According to rVV10, MnSnS4 [P2/m] (shear strain of +3% between the [010] and [001] directions) has a lowest Γ-point phonon frequency excluding acoustic modes (imaginary reported as negative) of 93.82 cm⁻¹. According to N12-SX, Ag3In [P-6m2] (remark: doubtful) has an average Fermi velocity of 13.58 10⁵ m/s. According to PET-OMat-S (machine-learned potential), Pd4PtAg4 [I4/mmm] (+2% uniaxial strain along [001], other dimensions held) (remark: without LO-TO splitting) has an ω_max(Γ) of 162 cm⁻¹. At the optB88-vdW level, PbAl2S4 [I422] shows an elastic constant C13 of 20.96 GPa, an elastic constant C33 of 117.3 GPa, an elastic constant C44 of 22.66 GPa, a ν (Hill average) of 0.270, a polycrystalline longitudinal elastic wave velocity vl of 4.248 km/s and a vt (polycrystal) of 2.385 km/s.